Calculated properties

Task: estimate the DFT-PBEsol result for Mg3ZnSiGeO8 (P3m1).
Answer: mass density 4.053 g/cm^3, ⟨dNN⟩ 1.807 Å, lattice parameter along the a axis 5.966 Å, c-axis lattice parameter 4.878 Å and average distance between Si and its 4 nearest neighbours 1.658 Å

Task: estimate the DFT-PBEsol result for AlSc3O6 (R3, No. 146).
Answer: mass density 4.004 g/cm^3, ⟨dNN⟩ 1.971 Å, lattice parameter along the a axis 5.185 Å, c-axis lattice parameter 13.78 Å, average distance between Sc and its 6 nearest neighbours 2.115 Å and average distance between Al and its 6 nearest neighbours 1.945 Å

Experimentally, ScN (Fm-3m) has a density of 4.21 g/cm³ (cubic, theoretical (fully dense) density).
Task: estimate the DFT-PBE result for rock salt scandium nitride.
Answer: mass density 4.266 g/cm^3 and average distance between Sc and its 6 nearest neighbours 2.256 Å

Task: estimate the DFT-PBE result for VRuO3 (R3c, No. 161).
Answer: mass density 6.559 g/cm^3, ⟨dNN⟩ 1.953 Å, lattice parameter along the a axis 4.858 Å, c-axis lattice parameter 14.87 Å and average distance between Ru and its 6 nearest neighbours 2.061 Å

Q: What does DFT-r2SCAN give for SnPbSi4Ge6 (Pm)?
A: The mass density is 5.055 g/cm^3, the ⟨dNN⟩ is 2.427 Å, the lattice parameter along the a axis is 5.777 Å, the unit-cell edge length b is 4.075 Å, the c-axis lattice parameter is 12.20 Å and the lattice angle β of the conventional cell is 90.00 degrees.

Task: estimate the DFT-r2SCAN result for ordered Hf0.8Zr0.2C (Immm, No. 71).
Answer: mass density 11.43 g/cm^3, ⟨dNN⟩ 2.318 Å, lattice parameter along the a axis 3.289 Å, unit-cell edge length b 4.647 Å, c-axis lattice parameter 16.44 Å and average distance between C and its 6 nearest neighbours 2.325 Å

Task: estimate the DFT-PBEsol result for PbSnNb6 (Pm-3, No. 200).
Answer: mass density 9.967 g/cm^3, ⟨dNN⟩ 2.676 Å, lattice parameter along the a axis 5.280 Å, average distance between Sn and its 12 nearest neighbours 2.939 Å and average distance between Pb and its 12 nearest neighbours 2.964 Å

Q: What does DFT-PBEsol give for ZnHgSeSO8 (Pm, No. 6)?
A: The mass density is 5.588 g/cm^3, the ⟨dNN⟩ is 1.672 Å, the lattice parameter along the a axis is 4.857 Å, the unit-cell edge length b is 6.360 Å, the c-axis lattice parameter is 4.883 Å and the lattice angle β of the conventional cell is 95.89 degrees.

Task: estimate the DFT-PBE result for Pd2NiCs2Se4 (Fmmm, No. 69).
Answer: mass density 5.180 g/cm^3, ⟨dNN⟩ 2.695 Å, lattice parameter along the a axis 6.661 Å, unit-cell edge length b 10.89 Å, c-axis lattice parameter 15.08 Å and average distance between Ni and its 4 nearest neighbours 2.343 Å

Task: estimate the DFT-PBEsol result for ordered Sc0.25In0.25Al0.375Ga0.125N (C2/m, No. 12).
Answer: mass density 5.910 g/cm^3, ⟨dNN⟩ 2.118 Å, lattice parameter along the a axis 10.62 Å, unit-cell edge length b 6.115 Å, c-axis lattice parameter 6.187 Å and lattice angle β of the conventional cell 125.5 degrees

Q: What does DFT-PBEsol give for PtRh (P4/mmm, No. 123)?
A: The mass density is 17.37 g/cm^3, the ⟨dNN⟩ is 2.719 Å, the average distance between Pt and its 12 nearest neighbours is 2.721 Å and the average distance between Rh and its 12 nearest neighbours is 2.721 Å.

Q: What does DFT-PBEsol give for Au3SbS3 (R3c)?
A: The mass density is 9.029 g/cm^3, the ⟨dNN⟩ is 2.351 Å, the lattice parameter along the a axis is 10.54 Å, the c-axis lattice parameter is 9.272 Å and the average distance between Sb and its 3 nearest neighbours is 2.579 Å.

Q: What does DFT-PBE give for Ga3In3TeSe5 (Pm, No. 6)?
A: The mass density is 6.014 g/cm^3, the ⟨dNN⟩ is 2.848 Å, the lattice parameter along the a axis is 7.087 Å, the unit-cell edge length b is 4.131 Å, the c-axis lattice parameter is 10.15 Å and the lattice angle β of the conventional cell is 90.40 degrees.

Q: What does DFT-PBE give for Al4PAs3 (Pmm2)?
A: The mass density is 3.306 g/cm^3, the ⟨dNN⟩ is 2.436 Å, the lattice parameter along the a axis is 4.014 Å, the unit-cell edge length b is 8.031 Å, the c-axis lattice parameter is 5.666 Å and the average distance between Al and its 4 nearest neighbours is 2.457 Å.

Task: estimate the DFT-PBEsol result for Ag2CuRh (Cmmm, No. 65).
Answer: mass density 10.90 g/cm^3, ⟨dNN⟩ 2.709 Å, lattice parameter along the a axis 5.472 Å, unit-cell edge length b 7.857 Å, c-axis lattice parameter 2.709 Å and average distance between Cu and its 12 nearest neighbours 2.741 Å

When PdSe2 (distorted pyrite-type orthorhombic, Pbca) is measured, the density is 6.77 g/cm³.
Task: estimate the DFT-r2SCAN result for cubic palladium diselenide.
Answer: mass density 7.240 g/cm^3, ⟨dNN⟩ 2.466 Å, lattice parameter along the a axis 6.236 Å and average distance between Se and its 4 nearest neighbours 2.560 Å